Computed values

## Ga₂Rh₄NiCo (P4/mmm)
DFT-r2SCAN results
d_NN(Ni–Rh): 2.56 Å
d_NN(Rh–Ga): 2.56 Å
d_NN(Co–Rh): 2.58 Å

## BiNa₂SbSe₄ (I-4m2)
r2SCAN+rVV10 results
d_NN(Sb–Se): 2.85 Å
d_NN(Bi–Se): 2.91 Å
d_NN(Na–Se): 2.91 Å

## YIrGa5 (P4/mmm)
DFT-r2SCAN results
d_NN(Ir–Ga): 2.54 Å
Ga–Ga nearest-neighbor distance: 2.68 Å
d_NN(Y–Ga): 2.99 Å

## Au₃RhLa₂ (Pmm2)
DFT-r2SCAN results
d_NN(Rh–Au): 2.62 Å
Au–Au nearest-neighbor distance: 2.72 Å
d_NN(La–Rh): 2.77 Å
d_NN(La–Au): 3.03 Å

## PtNi₃ (P6₃/mmc)
DFT-r2SCAN results
Ni–Ni nearest-neighbor distance: 2.52 Å
d_NN(Ni–Pt): 2.57 Å

## C₁₃H₁₆O₂ (P-1)
r2SCAN+rVV10 results
d_NN(C–H): 1.09 Å
C–C nearest-neighbor distance: 1.34 Å
d_NN(C–O): 1.41 Å

## V₉O₂₂ (P2₁)
r2SCAN+U results
d_NN(V–O): 1.56 Å

## NpIn₂RbI₆ (R3)
r2SCAN+rVV10 results
d_NN(Np–I): 3.10 Å
d_NN(In–I): 3.39 Å
d_NN(Rb–I): 3.55 Å

## W₆SrS₈ (R-3)
DFT-r2SCAN results
d_NN(W–S): 2.40 Å
d_NN(Sr–S): 2.84 Å

## TiZrSbAs (P6₃mc)
DFT-r2SCAN results
d_NN(Ti–As): 2.56 Å
d_NN(Zr–As): 2.68 Å
d_NN(Ti–Sb): 2.83 Å

## HfZrPd6 (P63/mmc)
DFT-r2SCAN results
Pd–Pd nearest-neighbor distance: 2.77 Å
d_NN(Hf–Pd): 2.82 Å
d_NN(Zr–Pd): 2.82 Å

## PaPb₂Cs₃Se₆ (C2/m)
r2SCAN+rVV10 results
d_NN(Pa–Se): 2.79 Å
d_NN(Pb–Se): 3.07 Å
d_NN(Cs–Se): 3.53 Å